Calculated properties

compound  system  functional  remark  ¹⁷O NMR quadrupolar coupling parameter C_Q [MHz]
amorphous InGaZnO4 of low density (5.24 g/cm³)  O atom (bonded to 2 In, 1 Ga and 1 Zn; 2.86 Å from the defect) at an O vacancy holding one H (charge +1; as H on metal; the missing O was bonded to 2 In and 2 Zn; nearest metals Zn at 1.7 Å, In at 2.3 Å, Zn at 2.4 Å, In at 2.8 Å and Zn at 4.3 Å)  HSE06 on r²SCAN geometries  such values missed their lab check; a learned potential made the glass; includes a lasting rearrangement of the glass  2.68